{"compound": "TiGe2", "space_group": "Cmcm", "method": "r2SCAN", "relative energy vs. the Immm polymorph [meV/atom]": -181.5}
{"compound": "CsCl-type InBi", "method": "r2SCAN", "remark": "doubtful: it includes the strain energy of another functional's geometry", "relative energy vs. the Immm polymorph [meV/atom]": 107.0}